crystal & symmetry & method & remark & energy of mixing from SrAl2Ge2O8 and SrGa2Ge2O8 in the P-3 structure [meV/atom] \\
\hline
SrAlGaGe$_{2}$O$_{8}$ & P3 & SevenNet-l3i5 (machine-learned potential) & doubtful: the cell and its end members may not have kept one structure & 1.395 \\